Y2GeSbS2 in P-4m2, wavelength: 633, thickness: 10
functional: DFT-PBEsol
chroma C*: 8
share of sunlight that a flat surface absorbs: 48 %
transmittance of daylight through a film 10 nm thick: 46 %
width of the hyperbolic range of photon energy: 0.27 eV
contrast of the reflectance between polarisations at 633 nm: 24 points

ReSn2P2 in P-6m2, wavelength: 633, thickness: 10
functional: DFT-PBEsol
chroma C*: 3
share of sunlight that a flat surface absorbs: 39 %
share of daylight that a film 10 nm thick passes: 21 %
width of the hyperbolic range of photon energy: 0.14 eV

Ca2Tl8N in P-3m1, wavelength: 633, thickness: 10
functional: r²SCAN+rVV10
chroma C*: 4
share of sunlight that a flat surface absorbs: 25 %
transmittance of daylight through a film 10 nm thick: 20 %
width of the hyperbolic range of photon energy: 0.03 eV
contrast of the reflectance between polarisations at 633 nm: 0 points